La3Ta2N6 in No. 139; DFT-PBEsol; density of states within about 0.4 eV of the Fermi level: 0.205 states/eV per atom
CaMg4Pd2 in No. 136; SCAN+rVV10; density of states within about 0.4 eV of the Fermi level: 0.405 states/eV per atom
Ba3InO in R-3m, Pb substituting for In, 1 in 7; HSEsol; density of states within about 0.4 eV of the Fermi level: 0.632 states/eV per atom
WFeIr6 in P4/mmm, Ag substituting for Ir (site 2 of 2), 1 in 24; HSEsol; density of states within about 0.4 eV of the Fermi level: 0.381 states/eV per atom; net spin moment of the cell: 0.000 μB; largest spin moment on one atom: 3.730 μB
Mg2ZnNiO4 in No. 6; DFT (LDA); density of states within about 0.4 eV of the Fermi level: 0.305 states/eV per atom; spin polarisation near the Fermi level: -98.57 %; largest spin moment on one atom: 1.516 μB
Sr2Ir4InGe3 in No. 21; DFT-r2SCAN; density of states within about 0.4 eV of the Fermi level: 0.416 states/eV per atom
TiSnS3Se in No. 44, Te atom occupying a Se lattice site (Te_{Se}), substitution level 1/6; DFT-PBEsol; density of states within about 0.4 eV of the Fermi level: 0.288 states/eV per atom
Zr2Sn in No. 129, Bi atom occupying a Sn lattice site (Bi_{Sn}), substitution level 1/8; HSE12; density of states within about 0.4 eV of the Fermi level: 0.566 states/eV per atom
Ba9In4N in No. 2, Zn atom occupying an In lattice site (Zn_{In}), substitution level 1/8; DFT-r2SCAN; density of states within about 0.4 eV of the Fermi level: 0.952 states/eV per atom
Ti2Cu3Al3 in No. 47, neutral Ti antisite on the Al site (Ti_{Al}) (site 1 of 3), 32 atoms per supercell; DFT-PBEsol (remark: doubtful: the average over energy may be far from the value at the Fermi level itself, and can even change the other way); density of states within about 0.4 eV of the Fermi level: 0.766 states/eV per atom
Ca2Rh4GaSn3 in C222, Bi substituting for Sn (4-fold site), 1 in 9; DFT-HSE06; density of states within about 0.4 eV of the Fermi level: 0.380 states/eV per atom
VIr8Ni2 in No. 2, Cu atom occupying an Ir lattice site (Cu_{Ir}) (site 4 of 4), substitution level 1/24; HSE12; density of states within about 0.4 eV of the Fermi level: 0.584 states/eV per atom